DFT results

RPBE on rescaled r2SCAN geometries run on TiC in Fm-3m, F trapped at a vacancy of C (remark: not checked against measurements) finished: log₁₀ cv for 50% F trapping at 100 °C (cv in vacancies per host atom) = -41.6, log₁₀ cv for 50% F trapping at 400 °C (cv in vacancies per host atom) = -22.8, log₁₀ cv for 50% F trapping at 800 °C (cv in vacancies per host atom) = -14.1
RPBE on rescaled r2SCAN geometries run on Ta2AlC in P63/mmc, bound F–vacancy pair, with the vacancy on the Ta site, (remark: not checked against measurements) finished: log₁₀ cv for 50% F trapping at 100 °C (cv in vacancies per host atom) = -12.9, log₁₀ cv for 50% F trapping at 400 °C (cv in vacancies per host atom) = -7.3, log₁₀ cv for 50% F trapping at 800 °C (cv in vacancies per host atom) = -4.7
PBEsol on rescaled r2SCAN geometries run on VN in P-6m2, F trapped at a vacancy of V (remark: not checked against measurements) finished: log₁₀ cv for 50% F trapping at 100 °C (cv in vacancies per host atom) = -36.3, log₁₀ cv for 50% F trapping at 400 °C (cv in vacancies per host atom) = -20.6, log₁₀ cv for 50% F trapping at 800 °C (cv in vacancies per host atom) = -13.3